Computed values

Compound & Space group & Method & Density of states at the Fermi level [per eV per atom] \\
\hline
La₃P₂S & Immm & r²SCAN+rVV10 & 0.28 \\
SrAg₃Au₂ & P6/mmm & r2SCAN meta-GGA & 0.34 \\
Sr2IrIn & Amm2 & r2SCAN meta-GGA & 0.47 \\
ordered HgSe₀.₅S₀.₅ & P3m1 & r²SCAN+rVV10 & 0.008 \\
Sc₄IrCu₃ & P4/mmm & r2SCAN meta-GGA & 0.62 \\
NaSr3PtO6 & R-3c & r2SCAN meta-GGA & 0.42 \\
SrYFe₂O₆ & Pmn2₁ & r²SCAN+U & 0.21 \\
UNI & P4/nmm & r²SCAN+rVV10 & 0.48 \\
Ti₃MnRh₂Al₃ & P6̄2m & r2SCAN meta-GGA & 0.46 \\
Pt3Zn8 & C2/m & r2SCAN meta-GGA & 0.22 \\
Y₆PtP₂Se₃ & C2/m & r2SCAN meta-GGA & 0.47 \\
Ta₂VB₄ & Immm & r2SCAN meta-GGA & 0.34 \\
HfMn & Fd3̄m & r2SCAN meta-GGA & 0.72 \\
Ni₈Rh & I4/mmm & r2SCAN meta-GGA & 1.07 \\
ScMg₁₅ & P6̄m2 & r2SCAN meta-GGA & 0.45 \\
ordered Cu₃Sn₀.₅Ge₀.₅ & P6̄m2 & r2SCAN meta-GGA & 0.25 \\
BaCu₅AuP₂ & P4/mmm & r2SCAN meta-GGA & 0.22 \\
In₅Bi₆ & Immm & r²SCAN+rVV10 & 0.47 \\
Nb3PdCu & I4mm & r2SCAN meta-GGA & 0.62 \\
Ce₃PdPt₂Sn₃ & P6̄2m & r2SCAN meta-GGA & 0.45 \\
Ba₂SrYSe₄ & P2/m & r²SCAN+rVV10 & 0.26 \\
V₁₂WAl₃ & Pmmm & r2SCAN meta-GGA & 1.19 \\
Cu₂NiTe₃ & P2₁/m & r²SCAN+rVV10 & 0.65 \\
SrBi(CO₃)₂ & C2/c & r2SCAN meta-GGA & 0.022 \\